Simulation summary

Ca<sub>6</sub>SeTe<sub>5</sub> in C2/m / PET-MAD-S 1.6+D3(BJ) (machine-learned potential) / formation energy from the elements: -2.02 eV/atom
(11-20) Hf<sub>3</sub>RhS<sub>6</sub> surface in R-3, 9.1-Å-thick slab / HSE03 / computed electronic band gap: 0.00 eV
NaH<sub>3</sub>Si<sub>2</sub>O<sub>6</sub> in Fdd2 / PBEsol / ε<sub>s</sub>: 5.4
(10-10) Sn<sub>2</sub>NiF<sub>6</sub> surface in P-3, 5.1-Å-thick slab / HSE03 / net spin moment: 0.22 μ_B/atom
Cd<sub>5</sub>ZnS<sub>3</sub>Te<sub>3</sub> in Cm / rev-vdW-DF2 / computed largest eigenvalue gap in the neighborhood of the Fermi level: 0.494 eV / computed gap between the highest occupied and lowest unoccupied levels: 0.494 eV
Mg<sub>14</sub>ZrAl in Amm2, Au substitutional on Mg (Au<sub>Mg</sub>) (site 5 of 7), 1 out of 28 / SevenNet-l3i5 (machine-learned potential) / energy of substitution: -1.05 eV
(11-20) Mg<sub>2</sub>CdZnTe<sub>4</sub> surface in R3m, 9.0-Å-thick slab / HSE06 / E<sub>surf</sub>: 0.28 J m-2
Pt<sub>2</sub>NiCu<sub>5</sub> in Pbam, neutral antisite Pt on the Ni sublattice (Pt<sub>Ni</sub>), 32-atom simulation cell / r2SCAN / average outward displacement of the defect's nearest neighbors: 0.047 Å / largest displacement of a host atom: 0.099 Å
chalcopyrite CdSiAs<sub>2</sub> in I-42d, Mo substitutional on Cd (Mo<sub>Cd</sub>), 1 out of 8 / HSE06 / computed gap between the highest occupied and lowest unoccupied levels: 1.007 eV
Mg3SSe2 in Immm, (100) surface, 9.5 Å film / HSEsol / conduction band minimum below the vacuum level: 3.62 eV
ScZrBi, (001) surface slab, ≈8-Å-thick layer with the outermost Sc substituted by Li, indices in the ordered crystal's lattice basis / PBEsol / average DOS within approximately ±0.2 eV of the Fermi level: 1.241 states/eV per atom
HfFe<sub>4</sub>Pt in F-43m, neutral Hf monovacancy (V<sub>Hf</sub>), 24-atom simulation cell / MS-B86bl (remark: doubtful) / net magnetic moment of the simulation cell (spin only): 40.55 μB
Y4ZnC2Bi in P-6m2 / MACE-MPA-0 (machine-learned potential) / lowest zone-center optical phonon frequency (negative if imaginary): 35.98 cm⁻¹
YAgS<sub>2</sub> in C2 / LDA / hole effective mass m<sub>h</sub>* harmonically averaged over directions: 0.606 mₑ
CaCo<sub>2</sub>B<sub>2</sub>N in I4/mmm / PET-OMat-S (machine-learned potential) / formation energy from the elements: -0.65 eV/atom
wurtzite-derived Mg<sub>2</sub>PN<sub>3</sub>, Cd substitutional on P (Cd<sub>P</sub>), Cd doping level: 12.5% / HSE06 (remark: doubtful: the k-mesh, or the interpolation on it, may be too coarse) / computed gap between the highest occupied and lowest unoccupied levels: 0.345 eV
Nb2RuAl3, (10-10) film, about 13 Å thick (on the ordered crystal's own axes), with Ti for the outermost Al / r2SCAN / computed electronic band gap: 0.00 eV
(100) YInV<sub>2</sub>O<sub>8</sub> surface in I-4m2, 7.0-Å-thick slab / HISS (remark: doubtful: it includes the strain energy of another functional's geometry) / E<sub>surf</sub>: 0.56 J m-2
Ti<sub>8</sub>MoSi<sub>3</sub>C<sub>3</sub> in Cmcm, distant pair / r2SCAN / d<sub>min</sub>(Mo–Mo): 4.232 Å
Ca<sub>4</sub>GeTe<sub>4</sub>S in I4 / TASK / electron band mass: 0.50 mₑ
InB<sub>4</sub>PSb<sub>4</sub> in I-4, neutral Sb monovacancy (V<sub>Sb</sub>), 30-atom cell, μ<sub>i</sub> = μ<sub>i</sub>(pure element) / r2SCAN / ΔE<sub>f</sub>: 1.62 eV
InGeS<sub>3</sub> in C2/m, 2D slab, 2L / rVV10 / cleavage energy E<sub>cl</sub>: 0.38 J m-2
MoAl<sub>5</sub> in C2/c / rev-vdW-DF2 / average DOS within approximately ±0.4 eV of the Fermi level: 0.268 states/eV per atom
Ga<sub>4</sub>NP<sub>3</sub> in Pmm2, Se substitutional on P (Se<sub>P</sub>) (site 2 of 2), 1 out of 12 / r2SCAN / lattice parameter a: 3.723 Å / lattice parameter b: 7.481 Å / unit cell dimension c: 5.157 Å / ⟨d<sub>NN</sub>⟩ (dopant site, 4-fold coordination): 2.533 Å / volumetric strain based on volume per atom: 1.328 %
TiTa2NbCo8 in Pmm2, neutral Ta vacancy (next to 12 Co, 2 Nb and 2 Ta), 24-atom cell, from the pure elements / r2SCAN+rVV10 (remark: doubtful: it includes the strain energy of another functional's geometry) / ΔE<sub>f</sub>: 2.70 eV
Nb₂WCN₂ in P6̄m2, No. 187, N-site P, 1 in every 8 substituted / PBEsol+DMFT / largest lasting magnetic moment of any d shell in the paramagnetic regime: 0.100 μB / instantaneous d-shell moment (maximum over sites): 1.641 μB
TaIr2 in Pnma, Nb substituting for Ta, 1 in 8 / HSE06 / energy of substitution: 0.28 eV
In<sub>2</sub>Au<sub>6</sub>SnSb in Pmm2 / PET-MAD-S 1.6 (machine-learned potential) / volume per atom: 21.4 Å³/atom
Cd<sub>4</sub>Hg<sub>2</sub>SeTe<sub>5</sub> in P3m1, As substitutional on Te (As<sub>Te</sub>) (site 5 of 5), 1 out of 15 / r2SCAN / energy of substitution: 1.12 eV
NbCo3, (0001) film, about 14 Å thick / HSE06 / average DOS within approximately ±0.2 eV of the Fermi level: 0.318 states/eV per atom / spin polarisation near the Fermi level: -5.23 % / maximum local spin moment: 1.819 μB
CaZr4Zn5 in P4/mmm, (101) surface, 9.9 Å film / r2SCAN+D3(BJ) / average DOS within approximately ±0.2 eV of the Fermi level: 0.810 states/eV per atom
Ga<sub>2</sub>Ge<sub>2</sub>O<sub>7</sub> in P2<sub>1</sub>/c / r2SCAN / volume per atom: 11.9 Å³/atom